{"formula": "cubic CdTe", "case": "gold-on-cadmium substitution, net spin 1 μB at charge 0 and 0 μB at charge -1", "xc": "DD-r2SCAN", "transition level ε(-/0) measured from the VBM [eV]": 0.47, "transition level ε(-/0) measured down from the CBM [eV]": 1.33, "observed": "CdTe (F-43m): defect level above the valence band = 263 meV (for Au, acceptor, Cd site, photoluminescence)"}